Simulation summary

BeMnF₄ (I4₁/a), start: HSE06 | DFT (HSE06) | HSE06 starting-point band gap for G0W0: 6.49 eV
CuMn(CO3)2 (P-1), start: HSE06 | DFT (HSE06) | HSE06 starting-point band gap for G0W0: 2.67 eV
Cr2O3 (R-3c) | DFT (HSE06) | HSE06 starting-point band gap for G0W0: 4.55 eV
TlCu₂O₄ (C2/c), start: HSE06 | DFT (HSE06) | HSE06 starting-point band gap for G0W0: 1.60 eV
iron difluoride (C2/m), start: HSE06 | DFT (HSE06) | HSE06 starting-point band gap for G0W0: 3.27 eV
LiMn₂FeF₈ (P-1), start: HSE06 | DFT (HSE06) | HSE06 starting-point band gap for G0W0: 2.47 eV
CrMoO₄ (I4₁md), start: HSE06 | DFT (HSE06) | HSE06 starting-point band gap for G0W0: 1.61 eV
chromium ferrite (Imma), start: HSE06 | DFT (HSE06) | HSE06 starting-point band gap for G0W0: 1.54 eV
LiMnF4 (P21/c) | DFT (HSE06) | HSE06 starting-point band gap for G0W0: 3.73 eV
AgNiF3 (R-3c), start: HSE06 | DFT (HSE06) | HSE06 starting-point band gap for G0W0: 3.99 eV